Computed values

[HSE06] NaF3 [R-3m], (11-20) surface, slab thickness = 7.4 Å: E_vac − E_CBM = 5.13 eV
[rev-vdW-DF2] Ti2TaMoS8 [Imm2], Ta_Ti^{0}, 24-atom simulation cell: DOS within ~0.4 eV of EF = 0.521 states/eV per atom
[HSE06] vacancy-ordered double perovskite rubidium hexaiodopalladate, (111) surface, slab thickness = 6.4 Å: theoretical band gap = 1.16 eV
[r2SCAN+SOC] HgZn3Te4 [Pmm2], Te_i^{0}, 32-atom supercell, referenced to the pure elements (remark: doubtful: it includes the strain energy of another functional's geometry): defect formation enthalpy ΔHf = 2.38 eV
[HSE06] L12 TiPd3 [Pm-3m], Zn substituting for Pd, 1 in 24: DOS within ~0.4 eV of EF = 0.733 states/eV per atom
[HSE06] MgPb2S2Se [P3m1]: formation energy per atom = -0.83 eV atom⁻¹
[PBEsol] KNaGdTaO5 [P4/nmm], (100) surface, slab thickness = 11.3 Å: maximum spin magnetic moment on a single atom = 6.876 Bohr magnetons
[HSE06] rock-salt PbSe [Fm-3m], Zr substituting for Pb, 1 in 16 (remark: doubtful: the moment doesn't fit the electron count, so bands are partly filled on this k-mesh): theoretical largest eigenvalue gap in the neighborhood of the Fermi level = 1.085 eV, theoretical energy gap between occupied and unoccupied states = 0.000 eV, cell spin magnetic moment = 1 Bohr magnetons, maximum spin magnetic moment on a single atom = 0.147 Bohr magnetons [experimental value: undoped PbSe (halite, Fm-3m): band gap 0.26 eV (298 K)]
[rVV10] PtSeTe [P-3m1], Te_Se^{0} (site 1 of 2), 36-atom simulation cell: DOS within ~0.4 eV of EF = 0.385 states/eV per atom
[PET-MAD-S 1.6 (machine-learned potential)] Ta4Ru [I4/m]: elastic tensor component C44 = 88.00 GPa, ν (Hill average) = 0.288, aggregate compressional wave velocity VP = 4.172 km/s, S-wave velocity of the polycrystalline material = 2.275 km/s, θD from elastic constants = 293.7 K
[r2SCAN] Rh2O3(II)-type alumina, Er_Al, 1-in-16 replacement: cell spin magnetic moment = 3 Bohr magnetons, maximum spin magnetic moment on a single atom = 2.933 Bohr magnetons
[PBEsol] HfTiPt2Se8, isolated sheet: lattice parameter a = 6.239 Å, lattice constant b = 6.954 Å, z_max − z_min of the atomic positions = 3.347 Å